DFT results

| Compound | Space group | System | Theory | Result |
|---|---|---|---|---|
| IrCu2Al | I4/mmm | - | DFT-LDA | formation energy per atom -0.25 eV atom⁻¹ |
| ordered Sc$_{0.75}$Al$_{0.25}$N | R$\bar{3}$m | biaxial ε$_{∥}$ = +2%, (0001) plane | GGA-PBEsol | unit-cell parameter a 3.159 Å; unit-cell edge length c 29.91 Å; density ρ 4.200 g/cm3; nearest-neighbor distance averaged over all atoms 2.198 Å; minimum first-shell distance around Sc 2.229 Å; maximum first-shell bond length around scandium 2.235 Å |
| SrPtMg2Si | I4mm | - | r²SCAN | ρ(300 K) 13.2 micro-ohm cm |
| Pt4 Ti3 | I4/mmm | - | GGA-PBEsol | wavenumber of the lowest-lying optical phonon at the Brillouin zone centre (negative if imaginary) 64.84 cm⁻¹ |
| Ca1 La1 Pd1 Zn2 | Imm2 | biaxial ε$_{∥}$ = +2.4%, (100) plane | r²SCAN | volume 23.1 Å³/atom |
| Zn1 Zr3 | I4/mmm | - | vdW-DF3-opt2 | formation energy per atom -0.15 eV atom⁻¹ |
| Be3ZnSe3Te | Pm | - | evGW0@r²SCAN | computed VBM–CBM gap 2.80 eV |
| Hf3Ru2Ni | P4/mmm | - | HISS+SOC | electronic density of states near the Fermi level (within about 0.2 eV) 0.507 states/eV per atom |
| As3 B1 Ga2 In1 P1 | Cm | - | PET-OMat-S (machine-learned potential) | B$_{0}$ 66 GPa |
| Ag1 H3 Rb1 | I4/mmm | in the unit cell of KAgH$_{3}$ | HSE | wavenumber of the lowest-lying optical phonon at the Brillouin zone centre (negative if imaginary) 66.89 cm⁻¹ |
| Ir1 Ru3 | Pmmm | - | r²SCAN | computed VBM–CBM gap 0.00 eV |
| C1 Hf1 In1 Ta1 | P$\bar{6}$m2 | - | HSE | B$_{0}$ 168 GPa |